Simulation summary

crystal & space group & method & result \\
\hline
ordered Rb0.5K0.5F & R-3m & HSE & computed minimum direct band gap 7.97 eV; computed fundamental gap including spin–orbit effects 7.93 eV \\
Mg2PdCuGe2 & Ibam & r²SCAN & ε2^inter(0.5 eV) 65; ε2^inter(0.75 eV) 40; ε2^inter(1 eV) 27; ε2^inter(1.25 eV) 20; ε2^inter(1.5 eV) 16; ε2^inter(2 eV) 6.9 \\
C7H5NOS & P-1 & r2SCAN+rVV10 & m*_DOS (electrons) 4.4 m_e; NC (300 K) 2.3e+20 cm⁻³; energy of the next conduction band above the lowest one 0.09 eV; effective mass of holes 7.9 m_e; valence-band density-of-states effective mass 6.0 m_e; VB effective density of states at 300 K 3.7e+20 cm⁻³ \\
KCm2F8 & C2/m & r²SCAN & average Bader volume per K atom 19.3 Å³; average QTAIM atomic volume of Cm 15.2 Å³; average Bader volume per F atom 14.3 Å³ \\
Ca5Al2P6 & Pbam & r²SCAN & CBM effective mass 0.47 m_e \\
Ca4Pd3Bi8 & P-4m2 & r2SCAN+rVV10 & ε2^inter(3 eV) 5.2; ε2^inter(5 eV) 5.9 \\
MgSbO2Cl & P21/m & r2SCAN+rVV10 & VB1–VB2 splitting 0.24 eV \\
AuAs4 & P21/c & r²SCAN & ε2^inter(3 eV) 16; ε2^inter(5 eV) 11 \\